Crystal; Space group; System; Functional; Remark; Result
ZrRuFeSn; F-43m; (110) surface, 8.9 Å film; PBEsol; -; net magnetic moment μ 0.19 μB per atom
Na4H4ClF7; Cm, monoclinic; -; PET-MAD-S 1.6+D3(BJ) (machine-learned potential); -; volume per atom 11.8 A^3/atom
Ba6Mg2In; Fmmm, orthorhombic; (100) surface, film 12.1 angstroms in thickness; vdW-DF; -; workfunction 1.23 eV
Ca2Pd6Ge3; P-62m, hexagonal; (10-10) surface, film 12.6 angstroms in thickness; HSE06; doubtful: it includes the strain energy of another functional's geometry; γ_surf 1.00 J/m^2
YHf2Rh3; P4/mmm, tetragonal; (110) surface, film 9.1 angstroms in thickness; HSE06; -; workfunction 3.87 eV
Co4Ni; Immm, orthorhombic; (010) surface, film 7.0 angstroms in thickness; PBEsol+DMFT; -; "largest screened d-shell local moment in the paramagnetic phase 1.358 μ_B; largest unscreened (instantaneous) d-shell local moment 1.788 μ_B; quasiparticle mass enhancement 1/Z 3.348"
TiNb3C2N2; I4/mmm; neutral C-on-N antisite, 32-atom cell, from the pure elements; HSE06; doubtful: it includes the strain energy of another functional's geometry; energy of formation 0.76 eV
AgIn4; I4/m; (001) surface, 4.9 Å film; HSE06; doubtful: it includes the strain energy of another functional's geometry; γ_surf 0.43 J/m^2
TiNbMo4Ru2; R-3m, rhombohedral; -; HSE06; -; calculated electronic band gap 0.00 eV
ordered SnSe0.25Te0.75; Cmmm, orthorhombic; neutral selenium on the tellurium site (Se_Te) (site 2 of 2), 32-atom host supercell; r²SCAN+SOC; -; calculated energy gap between occupied and unoccupied states 0.000 eV
Be2HgZnSe4; Cm; (010) surface, 5.8 Å film; HSE06; -; E_vac − E_CBM 3.62 eV
ordered Sn0.5Ge0.5Se2; Pc, monoclinic; -; DD-r²SCANH; -; "calculated widest gap in the density of states around EF 2.902 eV; calculated energy gap between occupied and unoccupied states 2.902 eV"